DFT results

r²SCAN+rVV10 predicts that the band of the bend of SiH bonded to four Si (2 modes per cell) at the reacting site after the step SiH4(g) → SiH3* + H* (at an adatom and the nearest rest atom (bare Si and bare Si)) on clean Si(111)-2×2 with adatoms (1.5 nm² per periodic cell) (remark: the product may have lower forms) has a mean harmonic wavenumber weighted by IR intensity of 575 1/cm and a harmonic frequency of the deuterated isotopologue (D replacing H) of 422 1/cm.
rev-vdW-DF2 predicts that the band of the Si-O stretch of OH bonded to Si (mixed with the bend of OH bonded to Si; motion of the slab's own bonds; 4 modes per cell) at the reacting site before the step O-H* + SiH2I2 → O-SiH2I* + HI on α-cristobalite SiO2(101) with 4.9 single silanols per nm² (1.6 nm² cell) (remark: such values missed their lab check in r2SCAN+rVV10) has a mean harmonic wavenumber weighted by IR intensity of 893 1/cm.